Within r²SCAN, CoFe (P21/m) is found to have a net magnetic moment μ of 2.30 Bohr magnetons per atom. In experiments on CoFe (Pm-3m), the saturation moment per atom is 2.5 μB (0 K).
ZrSiC2 (P63mc) ((0001) biaxial strain, ε = -3%) was studied in PBE0, where its calculated minimum vertical band gap equals 2.183 eV.